First-principles data

When Ir₂Pd₃PtFe₂ [Pmmm] is calculated with PET-OMat-S (machine-learned potential), the formation energy is 0.0 eV per atom.
When cubic bismuth stannate (uniaxial strain ∥ [110]: +2%, transverse dimensions constant) is calculated with LDA, the calculated smallest direct gap is 2.781 eV.
We ran HSE on AlZr₃N [Cmcm] ((010) plane strained biaxially by +0.8%) and found that its volume is 17 Å³ per atom.
We ran GGA-PBEsol on AsF₃ (arsenic trifluoride) [P6₃/mmc] and found that its onset of strong absorption (10 per μm) is 3.821 eV, its reflectance at 589 nm is 17.80 %, its refractive index at 589 nm is 2.459, its extinction coefficient at 589 nm is 0.000, its refractive index at 193 nm is 2.490 and its extinction coefficient at 193 nm is 2.605.
When Co2Cu7 [P-31m] is calculated with LDA, the density of states within about 0.2 eV of the Fermi level is 0.594 states/eV per atom, the spin polarisation near the Fermi level is -40.09 % and the largest spin moment on one atom is 1.408 μB.
When PtPdTm₂P₂ [P4̄m2] is calculated with PET-OMat-S (machine-learned potential), the shear modulus (Hill average) is 34.26 GPa, the Young's modulus (Hill average) is 92.50 GPa, the elastic constant C11 is 152.1 GPa, the elastic constant C12 is 72.07 GPa, the elastic constant C13 is 84.32 GPa and the elastic constant C33 is 140.1 GPa.
When Al₂Pt₂LaLi [P3̄m1] is calculated with PET-MAD-S 1.6 (machine-learned potential) (remark: without LO-TO splitting), the highest zone-center phonon frequency is 405 cm⁻¹.
We ran r2SCAN+D3(BJ) on C₇H₇IN₂S [P1̄] (at p = 2 GPa) and found that its volume is 11 Å³ per atom.